DFT results

Q: What does HSE06 give for a neutral vacancy on the tin sublattice (site 2 of 3) in tetragonal La<sub>2</sub>Ir<sub>3</sub>PtSn<sub>4</sub> (space group P-4m2) (relative to the pure elements, supercell of 30 atoms) (remark: doubtful: it includes the strain energy of another functional's geometry)?
A: The formation energy E<sub>f</sub> is 3.13 eV.

Q: What does PBEsol give for the (010) surface of Ba2ThAg2Se5 (space group C2/m) (8.7 Å film)?
A: The surface formation energy is 0.64 J/m^2.

Q: What does r2SCAN give for CsRb3F8 (space group Immm)?
A: The E<sub>f</sub> is -1.83 eV atom⁻¹.

Task: estimate the r2SCAN+rVV10 result for cubic ordered Mn<sub>3</sub>Si<sub>0.25</sub>Ge<sub>0.75</sub> (space group Pm-3m) (remark: doubtful: the cells may be in different spin or electronic states, so their differences needn't come from the stated change).
Answer: N(E) within ~0.4 eV of E<sub>F</sub> 0.603 states/eV per atom, spin polarisation in the vicinity of the Fermi level 32.88 %, max. atomic spin moment m<sub>s</sub> 3.233 μ_B and excess enthalpy over a mechanical mixture of Fm-3m Mn<sub>3</sub>Ge and Fm-3m Mn<sub>3</sub>Si -33.90 meV per atom

Q: What does r2SCAN give for a trigonal NaIrS<sub>2</sub>(11-20) slab (space group P-3m1) (film 9.1 angstroms in thickness)?
A: The computed E<sub>g</sub> is 0.45 eV.

Task: estimate the r2SCAN+D3(BJ) result for a tetragonal Y<sub>5</sub>PtSe<sub>4</sub>(100) slab (space group I4/mmm) (film 6.0 angstroms in thickness) (remark: doubtful: it includes the strain energy of another functional's geometry).
Answer: surface formation energy 1.28 J/m^2

Task: estimate the PBEsol result for a neutral vacancy on the lanthanum sublattice (8-fold site) in monoclinic La<sub>2</sub>CoGe<sub>2</sub> (space group C2/m) (relative to the pure elements, supercell of 30 atoms).
Answer: formation energy E<sub>f</sub> 3.09 eV

Q: What does WC give for a monoclinic La<sub>3</sub>NPBi(010) slab (space group P2<sub>1</sub>/m) (film 8.6 angstroms in thickness)?
A: The IP is 2.68 eV.

Q: What does r2SCAN give for the (010) surface of SrPd2Al (space group Pmmn) (3.4 Å film) (remark: doubtful)?
A: The N(E) within ~0.2 eV of E<sub>F</sub> is 1.353 states/eV per atom.

Task: estimate the HSE06 result for the (11-20) surface of Mn3N (space group P-6m2) (6.4 Å film).
Answer: computed E<sub>g</sub> 0.00 eV

Task: estimate the optB88-vdW result for tetragonal HfRhPtZn (space group I-4m2).
Answer: N(E) within ~0.4 eV of E<sub>F</sub> 0.297 states/eV per atom

Q: What does HISS give for a neutral Si vacancy in YPd5Si (space group P4/mmm) (28-atom cell)?
A: The N(E) within ~0.4 eV of E<sub>F</sub> is 0.221 states/eV per atom.